At the HSE06 on r2SCAN geometries level, an In atom (neighbours O at 2.07, 2.09, 2.11, 2.12 and 2.30 Å; nearest metal Zn at 3.02 Å; 5.78 Å from the defect) at an O vacancy holding one H (charge 0; as H on metal; the missing O was bonded to 1 Ga and 2 Zn; nearest metals Zn at 1.9 Å, Ga at 1.9 Å, Zn at 2.2 Å, Ga at 2.8 Å and Zn at 2.9 Å) in a-InGaZnO4 (remark: a learned potential made the glass; the structure isn't a minimum in HSE06; this form is never the stable one in HSE06) shows a s-like net spin within the atom's PAW radius of 0.001 electrons, a p-orbital spin population in the atom's PAW sphere of 0.002 electrons and a d component of the site-projected spin magnetisation (PAW sphere) of 0.002 electrons.

At the r2SCAN level, a Ga atom (neighbours O at 1.81, 1.83 and 1.88 Å; nearest metal Zn at 2.96 Å; 2.09 Å from the defect) with the most spin in its sphere at interstitial H (charge 0; as a hydroxyl; nearest metals Ga at 2.1 Å, Ga at 2.4 Å, Zn at 2.4 Å, Ga at 2.6 Å and Ga at 3.3 Å) in amorphous In-Ga-Zn oxide (In:Ga:Zn = 1:4:1) (remark: a learned potential made the glass; it may ionize in a larger cell; this form is never the stable one in HSE06) shows a s-like net spin within the atom's PAW radius of 0.105 electrons, a p-orbital spin population in the atom's PAW sphere of 0.109 electrons and a d component of the site-projected spin magnetisation (PAW sphere) of 0.013 electrons.

According to HSE06 on r2SCAN geometries, an H atom (neighbours Ga at 1.60 Å (which has 3 O), Ga at 2.05 Å (4 O); nearest O at 2.52 and 2.69 Å) at an O vacancy holding one H (charge 0; as H on metal; the missing O was bonded to 2 In and 2 Ga; nearest metals Ga at 1.9 Å, Ga at 2.1 Å, In at 2.2 Å, In at 2.6 Å and Ga at 3.4 Å) in amorphous indium-gallium oxide (2:1 In:Ga) (remark: a learned potential made the glass; it may ionize in a larger cell; this form is never the stable one in HSE06) has a s-like net spin within the atom's PAW radius of 0.008 electrons.

At the r2SCAN level, an In atom (neighbours O at 2.06, 2.15, 2.19, 2.23, 2.25 and 2.34 Å; nearest metal Zn at 3.01 Å; 4.73 Å from the defect) at an O vacancy (charge +1; the missing O was bonded to 2 In and 2 Zn; nearest metals In at 2.0 Å, Zn at 2.0 Å, In at 2.5 Å, Zn at 2.6 Å and Zn at 3.5 Å) in amorphous multicomponent oxide with In, Ga and Zn cations in a mole ratio of 1:1:2 (remark: a learned potential made the glass; this form is never the stable one in HSE06) shows a s-like net spin within the atom's PAW radius of 0.002 electrons, a p-orbital spin population in the atom's PAW sphere of 0.000 electrons and a d component of the site-projected spin magnetisation (PAW sphere) of 0.000 electrons.

At the HSE06 on r2SCAN geometries level, an H atom (neighbours In at 1.89 Å (which has 4 O), In at 1.91 Å (5 O); nearest O at 2.33 and 2.35 Å) at an O vacancy holding one H (charge 0; as H on metal; the missing O was bonded to 3 In and 1 Ga; nearest metals Zn at 1.7 Å, Ga at 1.8 Å, In at 2.5 Å, Zn at 2.9 Å and Zn at 3.5 Å) in amorphous In-Ga-Zn oxide (In:Ga:Zn = 3:1:2) (remark: a learned potential made the glass; this form is never the stable one in HSE06) shows a s-like net spin within the atom's PAW radius of 0.005 electrons.

At the LAK on r2SCAN geometries level, an In atom (neighbours O at 2.06, 2.11, 2.12, 2.13, 2.40 and 2.47 Å; nearest metal In at 3.11 Å; 4.9 Å from the defect) at an O vacancy (charge +1; the missing O was bonded to 2 In and 2 Ga; nearest metals Ga at 1.8 Å, Ga at 1.9 Å, In at 2.2 Å, In at 2.4 Å and Ga at 3.5 Å) in amorphous multicomponent oxide with In, Ga and Zn cations in a mole ratio of 3:2:1 (remark: a learned potential made the glass; this form is never the stable one in HSE06) shows a s-like net spin within the atom's PAW radius of 0.004 electrons, a p-orbital spin population in the atom's PAW sphere of 0.005 electrons and a d component of the site-projected spin magnetisation (PAW sphere) of 0.002 electrons.

According to HSE06 on r2SCAN geometries, a Ga atom (neighbours O at 1.86, 1.92, 1.92, 2.04 and 2.13 Å; nearest metal Ga at 3.01 Å; 4.83 Å from the defect) at an O vacancy holding two H (charge +1; as H2; the missing O was bonded to 3 Ga; nearest metals Ga at 1.7 Å, Ga at 2.6 Å, Ga at 2.8 Å, Ga at 2.9 Å and Ga at 3.4 Å) in amorphous gallium-zinc oxide (5:1 Ga:Zn) (remark: a learned potential made the glass; this form is never the stable one in HSE06) has a s-like net spin within the atom's PAW radius of 0.003 electrons, a p-orbital spin population in the atom's PAW sphere of 0.002 electrons and a d component of the site-projected spin magnetisation (PAW sphere) of 0.001 electrons.

At the HSE06 on r2SCAN geometries level, an In atom (neighbours O at 2.07, 2.10, 2.13, 2.19, 2.20 and 2.30 Å; nearest metal In at 3.17 Å; 2.67 Å from the defect) at interstitial H (charge 0; as H on metal; nearest metals Ga at 1.9 Å, Ga at 2.5 Å, In at 2.7 Å, Ga at 2.7 Å and In at 2.7 Å) in amorphous indium-gallium oxide (1:1 In:Ga) (remark: a learned potential made the glass; this form is never the stable one in HSE06) shows a s-like net spin within the atom's PAW radius of -0.002 electrons, a p-orbital spin population in the atom's PAW sphere of -0.002 electrons and a d component of the site-projected spin magnetisation (PAW sphere) of 0.001 electrons.